Calculated properties

formula  theory  remark  result
single Ag atom on free-standing graphene with an O-doped divacancy (4 rim C atoms replaced by O)  rev-vdW-DF2 on r²SCAN+rVV10 geometries  the same calculation in r2SCAN+rVV10 missed its lab check  E_ads at the most favorable site, referenced to the isolated atom, positive for binding 0.15 eV; E_TS (through-sheet penetration, free atom = 0) 1.88 eV; energy change from an adatom on the pristine sheet to the most stable site 0.02 eV; energy at the through-sheet saddle point with respect to an adatom on the defect-free sheet 2.04 eV
one Li atom on free-standing monolayer 1H-MoS2 with a 21.8° tilt boundary of pentagons and heptagons, with Mo-Mo bonds  r²SCAN+rVV10  this method missed its lab check  E_ads at the most favorable site, referenced to the isolated atom, positive for binding 3.31 eV; E_TS (through-sheet penetration, free atom = 0) -1.21 eV; formation energy at the most stable site, referenced to bulk Li -1.69 eV; E_f of the penetration transition state (μ_Li = bulk Li) 0.41 eV; energy change from an adatom on the pristine sheet to the most stable site -1.40 eV; energy at the through-sheet saddle point with respect to an adatom on the defect-free sheet 0.69 eV